Calculated properties

compound; system; theory; remark; calculated gap between the doped cell's filled and empty bands (at the sampled k-points) [eV]
Te-doped 4H-SiC (P6₃mc, 1.0×10²¹ cm⁻³, 2.08% of C sites substituted); periodic array of neutral dopants, site beside 4 Si (hexagonal), at the undoped r2SCAN lattice, site symmetry m, no spin-orbit coupling; TASK on r2SCAN geometries; "not checked against measurements; another form is close in energy, and other methods may prefer it"; 0.544
cubic In₂O₃ (Ia-3) doped with 1.9×10²¹ cm⁻³ Y (6.25% of the In sites); ordered neutral dopants, site CN = 6 (O neighbors), undoped-host lattice (r2SCAN), site sym. 2, w/o SOC; DFT (r2SCAN); "not checked against measurements; another form is close in energy, and other methods may prefer it"; 1.858
C-doped InP (F-43m, 7.3×10²⁰ cm⁻³, 3.7% of In sites substituted); periodic array of neutral dopants, at the undoped r2SCAN+rVV10 lattice, site symmetry 3m, no spin-orbit coupling; LAK on r2SCAN geometries; "not checked against measurements; another form is close in energy, and other methods may prefer it"; 0.531
InGaZnO₄ in the R3m structure with 25% B occupancy of the In positions (dopant density 3.1×10²¹ cm⁻³); Ga and Zn on separate crystal planes, periodically arranged neutral dopants, cell fixed to the undoped r2SCAN one, site point group m, spin-orbit interaction omitted; DFT (r2SCAN); "not checked against measurements; the host is distorted throughout the cell"; 1.910
heavily doped Si (Fd-3m) with Ge substituting for 0.463% of the host atoms (2.3×10²⁰ cm⁻³); periodically repeated neutral dopants, lattice constants fixed at the undoped r2SCAN values, no SOC; DFT (r2SCAN); "not checked against measurements; the relaxation didn't fully converge"; 0.775
hexagonal SiC (4H, P6₃mc) containing 3.8×10²⁰ Te atoms/cm³ in place of 0.781% of the Si atoms; dopants: neutral and periodic, site: hexagonal, neighbors: 4 C, lattice: undoped r2SCAN, site symmetry: 3m, SOC: off; DFT (r2SCAN); "not checked against measurements; another form is close in energy, and other methods may prefer it; other states lie between the host-like edges"; 0.626
hexagonal SiC (4H, P6₃mc) containing 7.6×10²⁰ Ge atoms/cm³ in place of 1.56% of the Si atoms; dopants: neutral and periodic, site: hexagonal, neighbors: 4 C, lattice: undoped r2SCAN, site symmetry: 3m, SOC: off; TASK on r2SCAN geometries; "not checked against measurements; another form is close in energy, and other methods may prefer it"; 2.955